DFT results

[ωB97M-V//ωB97X-D3(BJ)] F atom elimination from SiFI upon gas-phase electron capture to leave the SiI⁻ anion (remark: not checked against measurements): reaction threshold energy from thermochemistry at 0 K = 4.80 eV
[ωB97M-V//ωB97X-D3(BJ)] gas-phase dissociative electron attachment e⁻ + ZrF3(NMe2) → ZrF3⁻ + NMe2 (remark: not checked against measurements): reaction threshold energy from thermochemistry at 0 K = 2.83 eV
[PBEsol ΔSCF on r2SCAN+rVV10 geometries] Ir(111) surface with a 1/4 ML (2×2) oxygen overlayer in fcc hollow sites, Hf atom (in HfI3; bonded to 3 I, and to 2 O and 2 Ir of the surface) of reacted HfI4 (split into HfI3 (on Ir and O) and I (on Ir)), coverage 0.98 per nm² (remark: not checked against measurements; other products may be lower; less sure for a transition metal in a compound): E_B(Hf 4f7/2) + Φ(adsorbate-free surface) − E_B(Hf 4f7/2 of Hf bonded to 4 I in gas-phase HfI₄) = -2.09 eV
[r2SCAN-D4//ωB97X-D3(BJ)] dissociative electron capture by Ga(AsH₃) in the gas phase to form Ga⁻ and AsH₃ (remark: not checked against measurements; an atom's spin-orbit lowering may be too small): reaction threshold energy from thermochemistry at 0 K = -0.15 eV
[r2SCAN+rVV10] parallel bilayer of HfS2 on GaS with its upper layer shifted 1/6 of the cell's long diagonal from AbbA AbC stacking, sites lettered from the bottom, anions in capitals, strained to a common lattice, AbbA BcA is at 1/3 (remark: not checked against measurements): energy measured from the AbbA BcA stacking sequence = 42.36 meV per unit cell, d_int (distance between the layers' facing atomic planes) = 3.438 angstrom, potential step (top vacuum minus bottom vacuum) = -80.8 mV
[PBEsol ΔSCF on r2SCAN+rVV10 geometries] gaseous benzaldehyde, C atom (bonded to H and 2 C; C-C 1.39 Å), isolated molecule: E_B(C 1s) (E_vac = 0, calibrated to one experimental line) = 290.83 eV, C 1s chemical shift referenced to the carbon atom bonded to 4 H in the free CH₄ molecule = -0.01 eV
[DFT (r2SCAN)] NiAl [Pm-3m], in biaxial tension in (100), equal strains in the plane, free along its normal (remark: past the first instability in r2SCAN): volume strain ε_V at 20% in-plane biaxial strain = 29.0 %, volume strain ε_V at 22% in-plane biaxial strain = 32.7 %, volume strain ε_V at 24% in-plane biaxial strain = 36.6 %, volume strain ε_V at 26% in-plane biaxial strain = 40.5 %, volume strain ε_V at 28% in-plane biaxial strain = 44.4 %
[r2SCAN+rVV10] 6-atom ruthenium nucleus on the clean TiC(100) surface, lowest form found, unreacted with the surface (remark: this method missed its lab check; rests on an intact structure that is metastable against reacting with the surface): ΔE of fission into supported clusters of size 3 and 3 = 3.71 eV
[r2SCAN+rVV10] amorphous SiO2 with one OH group to six Si (modelled as Si36O75H6), one He atom, at one cell's bottleneck, centred 2.49 Å from the nearest atom of the undisturbed glass, closest contact He to O 2.55 Å (remark: not checked against measurements; the glass is a bond-switching model): permeation energy barrier ΔE_perm (top of the easiest pathway through the glass, with the free gas as zero) = 0.05 eV, diffusion barrier (highest point on the lowest-barrier path through the glass, relative to the lowest-energy site) = 0.10 eV, ZPE correction to the activation energy of permeation = 0.03 eV
[ωB97X-D3(BJ)] transition state of the gas-phase reaction Si(CH3)2(N(CH3)2)2 + Si(NH2)4 → Si(CH3)2(N(CH3)2)(NHSi(NH2)3) + HN(CH3)2, singlet path; second reactant: a molecular model of an amino group; surface modeled: silicon nitride: Si-N distance (breaking bond) = 1.91 angstrom, Si-N Mayer bond order (breaking bond) = 0.72, H-N distance (breaking bond) = 1.57 angstrom, H-N Mayer bond order (breaking bond) = 0.25, forming Si–N bond length = 2.38 angstrom, Mayer bond order (MBO) of the Si–N bond being formed = 0.39
[r2SCAN+rVV10] α-cristobalite SiO₂(101) surface with a single-silanol density of 4.9 nm⁻², reaction O-GaMe2* + H2O + H2O → O-GaMe(OH)* + CH4 + H2O (co-reactant's ligand exchange; following O-H* + GaMe3 → O-GaMe2* + CH4; the grafted Ga is bonded to one O and one OH of the surface), 1.63 nm² cell: bond distance of the new Ga-O bond in the product state = 1.82 angstrom
[HISS + transition-state theory with a kT/h prefactor] a C dangling bond (backed by three Si) near the interface of nitrided SiO2 on 4H-SiC(11-20), 0.7 Å into the 4H-SiC from interface 2, total charge 0, reaction: C• + H2 → C-H + H (remark: one path at one site in one model; the same calculation in HSE06 missed its lab check): log10 of the ZPE-corrected forward rate constant in s⁻¹ at 125 °C = 5.4, log10 of the ZPE-corrected forward rate constant in s⁻¹ at 400 °C = 8.7, log10 of the ZPE-corrected reverse rate constant in s⁻¹ at 125 °C = 6.0, log10 of the ZPE-corrected reverse rate constant in s⁻¹ at 400 °C = 9.0
[harmonic transition-state theory on r2SCAN+rVV10//rev-vdW-DF2] Si₂H₆* → 2 SiH₃* step on a slab of RuSi(110) (CsCl prototype) terminated by Ru/Si (remark: the same calculation in rev-vdW-DF2 missed its lab check on barriers; it probably has a faster way to split): log10 of the backward rate constant in site⁻¹ s⁻¹ at 300 °C and unit coverages = 4.9, log10 of the probability of reaction per surface impingement from the gas at 300 °C = 0.0
[harmonic transition-state theory on RPBE//rev-vdW-DF2] AlHCl* dissociation to AlH* + Cl* at the (0001) surface of ruthenium: log10 k_fwd (s⁻¹) at 200 °C = 0.8, log10 k_fwd (s⁻¹) at 300 °C = 2.7, log10 k_fwd (s⁻¹) at 400 °C = 4.1, log10 of the backward rate constant in site⁻¹ s⁻¹ at 300 °C and unit coverages = 9.7
[scalar-relativistic PBE0] pair of neutral Cl and Ti atoms in vacuum, lowest electronic state found, relative to the separate atoms (remark: not checked against measurements): interaction energy at a separation of 0.2 Å = 7286.3 eV, interaction energy at a separation of 0.25 Å = 4688.0 eV, interaction energy at a separation of 0.3 Å = 3107.9 eV, interaction energy at a separation of 0.35 Å = 2120.3 eV, interaction energy at a separation of 0.4 Å = 1501.9 eV, interaction energy at a separation of 0.45 Å = 1098.6 eV
[RPBE + dilute-defect thermodynamics] orthorhombic Cu₃Al [No. 59], V_Cu, site of multiplicity 4 and symmetry m.., with the a axis shorter than b (remark: the same calculation in r2SCAN missed its lab check on diffusion in compounds): Arrhenius formation energy at 300 °C at exact stoichiometry = 0.91 eV, apparent defect formation energy at 300 °C, 0.2 at.% excess Al = 0.85 eV, apparent defect formation energy at 300 °C, 0.2 at.% excess Cu = 0.98 eV
[ωB97M-V//ωB97X-D3(BJ)] the gas-phase dissociative electron attachment e⁻ + TiF2(OH)2 → TiF2(OH)⁻ + OH (remark: not checked against measurements): reaction threshold energy from thermochemistry at 0 K = 3.69 eV
[DFT (r2SCAN)] cation-deficient wurtzite AlN with 2.08% of cation sites vacant to compensate Zr on 6.25% of cation sites, (0001) film at +2% biaxial strain, one quasi-random Al44Zr3N48 cell (remark: not checked against measurements): v_L along c at constant D = 9.77 km/s
[rev-vdW-DF2] *MoO₂Br₂ → *MoO₂Br + *Br on NH*-precovered Mo(110), 10.7 NH* nm⁻², 1.12 nm² cell (remark: this method missed its lab check on clean surfaces' barriers; the barrier may be far too high, as the path may not begin at the reactant's lowest pose; the saddle has no imaginary mode on a rigid slab; the layer rearranges into a higher form than its reference, and a lower one may exist): transition-state energy relative to the gas-phase reactant = -1.94 eV, E_TS(covered) − E_TS(clean), both relative to the gas phase = 3.24 eV
[BEEF-vdW on rev-vdW-DF2 geometries] clean cobalt (0001) surface, ordered monolayer of the amine C4H11N (R-NH2 → RNH2*, R = butyl), 5.44 molecules per nm², 2 per cell (remark: not checked against measurements): SAM formation energy per molecule vs the unfunctionalized surface and gas-phase precursor (negative if exothermic) = -0.53 eV, work function of the surface without the monolayer = 5.14 eV
[r2SCAN+rVV10//rev-vdW-DF2] reaction SiBr* + H* → HBr* + Si* on Si-terminated TaSi₂(101̄2) (remark: not checked against measurements): energy of reaction with all species adsorbed separately = 1.59 eV
[harmonic transition-state theory on rev-vdW-DF2] reaction Rh(C2H4)2(Cp)* + O* → Rh(cyclo[CCHCHCHCH])(C2H4)2* + OH* on Rh(211) (remark: this method missed its lab check on barriers): log10 of the forward reaction rate per site in s⁻¹ at unit coverages and 200 °C = 0.8, log10 of the forward reaction rate per site in s⁻¹ at unit coverages and 300 °C = 2.9, log10 of the forward reaction rate per site in s⁻¹ at unit coverages and 400 °C = 4.4, log10 of the backward rate constant in site⁻¹ s⁻¹ at 300 °C and unit coverages = -11.2
[detailed balance with unit sticking on r2SCAN+rVV10//rev-vdW-DF2] SiCl₃OC(CH₃)(CHC(CH₃)(O)) adsorbed on Ni/Si-terminated NiSi(111) (remark: the same calculation in rev-vdW-DF2 missed its lab check on binding energies; a lower, chelated state may have been missed): log10(k_d/s⁻¹) for desorption at 200 °C = -5.2, log10(k_d/s⁻¹) for desorption at 300 °C = -1.0, log10(k_d/s⁻¹) for desorption at 400 °C = 2.0
[r2SCAN+rVV10] initially bare β-Si3N4(10-10), after adsorbing 3.0 HCl per nm², 1.32 nm² cell (remark: a rebuilt layer, which a real surface needn't reach): HOMO level of the slab's upper half relative to vacuum = -5.85 eV, CBM of the slab's upper half vs. vacuum = -2.39 eV
[scalar-relativistic r2SCAN] pair of neutral Cr and Y atoms in vacuum, lowest electronic state found, spin-unrestricted: net number of unpaired electrons at 0.6 Å = 1, net number of unpaired electrons at 0.7 Å = 1, net number of unpaired electrons at 0.8 Å = 1, net number of unpaired electrons at 0.9 Å = 1, net number of unpaired electrons at 1 Å = 1, net number of unpaired electrons at 1.1 Å = 1
[PBE0-D3(BJ)/SMD//B3LYP-D4] process HCl + GaCl₂(PH₂)(H₂O) → PH₃ + GaCl₃(H₂O) in the aqueous phase, undissociated molecules at 1 mol/L in pure water, no explicit solvent (remark: checked against only a few measurements): Gibbs free energy of reaction at 25 °C = -62.5 kJ mol⁻¹
[rev-vdW-DF2] Al(CH3CH(CH2)CH3)2(Me-amd) adsorbed on Al-terminated RuAl(100), Me-amd: N,N'-dimethylacetamidinate: Al–N bond length in the adsorbate = 2.25 angstrom, longest C-N bond length in the adsorbate = 1.48 angstrom
[HSE06 on r2SCAN+rVV10 geometries] AbbA BccB stacking configuration of a parallel InSe bilayer, at -2% biaxial strain, sites lettered from the bottom, anions in capitals (remark: not checked against measurements): E_VBM − E_vac (top-side vacuum, k at 0.19 of Γ→K) = -6.293 eV, wavefunction weight on layer 1 from the bottom at the valence band edge E_v = 50 %, wavefunction weight on layer 2 from the bottom at the valence band edge E_v = 50 %, CBM energy at the Γ point referenced to the top-surface vacuum level = -4.044 eV, share of the CBM partial charge density in layer 1 from the bottom = 49 %, share of the CBM partial charge density in layer 2 from the bottom = 51 %
[ωB97M-V//r2SCAN+rVV10] fluorinated In₂O₃(111) surface of the bixbyite phase at a F coverage of 3.4 nm⁻², reaction In(hfac)2* + F* → In vacancy + InF(hfac)2(g) at a top In atom (originally bonded to 3 O and 3 F), 1.78 nm² cell (remark: not checked against measurements; a state may be metastable): energy required for desorption of the etch product = 5.23 eV
[r2SCAN+rVV10] dicobalt hexacarbonyl tert-butylacetylene adsorbed on hydroxylated bixbyite Y2O3(111), with 3.1 bridging OH per nm², coverage 0.52 per nm², intact: shortest bond from adsorbate O to surface Y = 2.36 angstrom, shortest bond from adsorbate C to surface Y = 2.90 angstrom, shortest bond from adsorbate C to surface O = 1.33 angstrom, shortest O-H···O hydrogen bond length, from surface H to acceptor O = 2.13 angstrom, largest adsorption-induced change in Co-C bond length = 0.170 angstrom, largest adsorption-induced change in C-O bond length = 0.100 angstrom
[r2SCAN+rVV10] adsorbed H₂S on clean Cu₂O(111), coverage 0.81 per nm², intact (remark: distant slab atoms move, so it may depend on the cell's size; the surface is metastable, as it has a lower form): deformation energy of the surface = 0.37 eV, deformation energy of the adsorbate = 0.01 eV, interaction energy of the strained adsorbate and surface in the distortion/interaction analysis = -1.65 eV, nonlocal dispersion contribution to the adsorption energy = -0.16 eV, change in zero-point energy upon adsorption = 0.08 eV, highest harmonic vibrational frequency of the adsorbate = 2595 1/cm
[ωB97M-V//ωB97X-D3(BJ)] gaseous AlCl(NHMe), name: chloro(methylamido)aluminium: E(cation//cation) − E(cation//neutral) = -1.00 eV, energy change on structural relaxation of the anion after vertical electron attachment = -0.46 eV